With r²SCAN + SOC, we obtain for orthorhombic Cu<sub>4</sub>S<sub>3</sub>Sr [Cmcm] a r²SCAN bandgap including SOC of 0.19 eV.
Calculations on tetragonal Al<sub>2</sub>MgSe<sub>4</sub> [I-42m] with r²SCAN + SOC yield a r²SCAN bandgap including SOC of 2.72 eV.